Simulation summary

Ta2NiSi2 (tantalum nickel silicide) (space group P4/mbm) | optB88-vdW | volume 14.5 A^3/atom
ordered Sn0.5Ge0.5P (space group I-42d) | PET-MAD-S 1.6 (machine-learned potential) (remark: without LO-TO splitting) | highest optical phonon frequency at Γ 351 cm-1